DFT results

| Formula | Symmetry | System | Theory | Remark | Result |
|---|---|---|---|---|---|
| Zn at the Σ11 (332)[1-10] symmetric tilt grain boundary in fcc Cu | - | one solute atom per 1.20 nm² | GGA-PBEsol | the same calculation in r2SCAN missed its lab check | segregation energy from a substitutional site in bulk Cu (negative if bound) (most stable site) -0.14 eV |
| monoclinic HfO₂ with a fluorinated (001) face carrying bridging fluorine at an areal density of 7.6 nm⁻² | - | O atom (in C5HF6O2; bonded to C, and to Hf of the surface; one of 2 alike) of reacted hexafluoroacetylacetone (enol) (split into C5HF6O2 (on Hf) and H (on O)), 0.95 nm⁻² coverage | HSE06 ΔSCF on r²SCAN+rVV10 geometries | its lab check passed, but had no case like this; one of several forms of this termination; the surface is metastable, as it has a lower form; other products may be lower | core-level O 1s binding energy (from the vacuum level of the adsorbate-free surface, calibrated to one measured line) 537.84 eV; core-level O 1s binding-energy shift (relative to the substrate's own line) 1.36 eV |
| metal-insulator-metal structure with Mo(110) electrodes and an amorphous Al₂O₃ dielectric | - | Al atom (bonded to 4 O at 1.75 to 1.82 Å; 3.1 Å into the amorphous Al2O3 from the electrode's outer plane) in a stack | LAK ΔSCF on r²SCAN geometries | atoms' shifts narrowly missed their lab check; one small model of the interface; the stack has a lower, rebuilt form; the oxide's binding energies are probably too high | core-level Al 2p binding energy (from the Fermi level, calibrated to one measured line) 75.32 eV |
| rearranged OH-bearing amorphous Ta₂O₅ surface at an adsorbed HCl coverage of 6.3 nm⁻² | - | removal of one surface atom as TaCl5(g), 1.27 nm² slab cell | HSE06//r²SCAN+rVV10 | not checked against measurements; a rebuilt layer, which a real surface needn't reach; an upper bound; one patch of a glass that a learned potential made; the starting surface has a lower form | removal energy (at the easiest site found, with any ligands taken from the surface) 2.48 eV |
| TS for gas-phase protolytic ligand exchange between IrF₆ and (CH₃)₂NNH₂ forming Ir(CH₃N(CH₃)NH)F₅ with release of HF | - | via the spin-doublet route | ωB97X-D3(BJ) | - | H-F distance (forming bond) 1.31 Å; H-F Mayer bond order (forming bond) 0.33 |
| wurtzite ZnO | P63mc | Cu on Zn's site next to Si on Zn's site, charge +2, spin 1/2, about C1 symmetry, nucleus: O with 1 Cu at 1.88 Å and 3 Zn at 1.98 to 2.00 Å, 1.88 Å from the atom with the most spin | r²SCAN on HSE06 geometries | in a test radical the isotropic part was over 25% off the all-electron value | isotropic ¹⁷O hyperfine coupling a -17.7 MHz; axial ¹⁷O hyperfine coupling b (A∥ = a + 2b) -14.5 MHz |
| the transition state in the aqueous oxidation of the Si-Si bond of SiH2(SiH3)-SiH3 (a cluster model of silicon) by H2O2 with H3O⁺ | - | 3 further explicit waters, etchant at 1 mol/L, its parts already together, one-step oxidation; at this point: 2 Si-O bonds form, Si-Si breaks, O-O breaks and 2 H transfers | ωB97M-V/SMD//B3LYP-D4 | - | Si-Si Wiberg bond order (bond to the leaving group) 0.82; intrinsic atomic orbital charge on the central Si 0.17 e; Si-O Wiberg bond order (forming bond) 0.12 |
| reaction MoCp(CO)2(NO)* → Mo(CO)2(NO)* + (Cp)* on Mo(110) precovered with 9.1 CO per nm² | - | slab cell with a surface area of 1.75 nm² | RPBE//rev-vdW-DF2 | an adsorbed state may be short-lived; a lower path may have been missed; only an estimate, as no saddle converged | activation barrier from the adsorbed reactant 3.83 eV |
| substrate-free ZrO₂ film with a thickness of 6 cation layers, cut parallel to the (100) plane of the polar Pca21 crystal | - | polar axis: c, surface substitution: one O by 2 F, substitutions per face: 1, cell area: 26 Å² | one-shot HSE06 on r²SCAN+rVV10 orbitals and geometries | not checked against measurements; the bare film is only metastable | energy change from the bare film (per O replaced by 2 F, taking up HF and giving off H2O, negative if favorable) -2.401 eV; change in ionisation energy from the bare film (from the bulk band edge, mean of both faces) 0.40 eV |
| InP | F4̄3m | ordered Te-for-P substitution (1 per 8 P sites), electrically neutral F4̄3m cell of In₈P₇Te, tensile test along [111], fully relaxed apart from the imposed strain | HSE06 on r²SCAN geometries | on a coarse k-mesh that may miss the band edges | band gap (from the highest filled to the lowest empty level, so zero if the guest adds carriers, at r2SCAN's highest stress) 0.00 eV |
| amorphous In-Ga-Zn oxide (In:Ga:Zn = 5:1:6) | - | O atom (bonded to 1 Ga and 3 Zn; 3.26 Å from the defect) at interstitial H (charge -1; as a hydroxyl; nearest metals Zn at 2.5 Å, Zn at 2.6 Å, Ga at 2.7 Å, In at 2.7 Å and In at 2.8 Å) | r2SCAN meta-GGA | not checked against measurements; a learned potential made the glass; it may ionize in a larger cell; metals trap two of the electrons, and in HSE06 such forms are almost never as stable as charge +1; includes a lasting rearrangement of the glass; without the cell's charged background, about 0.2 eV higher per unit of positive charge; with the core hole its sign may differ | initial-state O 1s binding-energy shift (relative to its element's mean in the defect-free film) 0.04 eV; initial-state O 1s binding-energy shift (relative to the same atom without the defect) -0.23 eV |
| O vacancy near the interface of amorphous SiO₂ on one-layer MoS₂ | - | 4.5 Å into the amorphous SiO2 from interface 1, total charge 0, reaction: Si-Si + a free H atom → Si• + H-Si, or a bridge of H | r²SCAN+rVV10 | one path at one site in one model; may include a change elsewhere in the stack; a doubtful saddle; no saddle lies above both ends; not checked against measurements | energy of the transition state relative to the neutral site alone and a free H atom -0.10 eV |